An O vacancy paired with Y at the Hf position (V_O–Y_Hf) in HfO4Zr in Pc, monoclinic (polar orthorhombic phase, Hf and Zr in alternate (001) planes, charge 0, spin 1/2, on the O site with 2 Hf and 1 Zr at a mean 2.11 Å, about C1 symmetry, nucleus: Zr with 7 O at 2.04 to 2.28 Å, 3.54 Å from the atom with the most spin) was studied in PBEsol on HSE06 geometries (remark: the isotropic part is numerically unsure by about 3 MHz; the isotropic part lacks core polarization), where its isotropic component of the ⁹¹Zr hyperfine tensor equals -13.5 MHz.
Y at the Zr position paired with N at the O position (Y_Zr–N_O) in m-O2Zr (charge +3, spin 1/2, on the O site with 3 Zr at a mean 2.09 Å, about C1 symmetry, nucleus: Zr with 6 O at 2.07 to 2.20 Å and 1 N at 2.42 Å, 2.42 Å from the atom with the most spin) was studied in PBEsol on HSE06 geometries (remark: the isotropic part is numerically unsure by about 3 MHz; the isotropic part lacks core polarization), where its isotropic component of the ⁹¹Zr hyperfine tensor equals 5.90 MHz.